DFT results

SG4 predicts that a Sb-on-Pb substitution in Pb3CuHf5 (space group #193) (1 of 12 replaced) (remark: doubtful: it includes the strain energy of another functional's geometry) has a substitution energy E_sub of -1.3 eV.

B3LYP predicts that neutral N on the P site (next to 4 Al) in Al2Ga3N2P3 (space group #119) (50-atom simulation cell) has a theoretical widest DOS gap near the Fermi level EF of 1.330 eV and a theoretical energy gap between occupied and unoccupied states of 1.330 eV.

r²SCAN+rVV10 predicts that Sn4Ge4SeSTe6 (space group Cm) has a formation energy of -0.2 eV/atom.

MACE-MPA-0 (machine-learned potential) gives SrMg5P4 (space group P-3m1) an elastic stiffness c44 of 28.35 GPa, a VRH Poisson's ratio of 0.322, a longitudinal sound velocity vl (polycrystalline) of 6.001 km/s, a polycrystalline transverse sound velocity of 3.078 km/s and a Debye temperature from elastic constants of 370.1 K.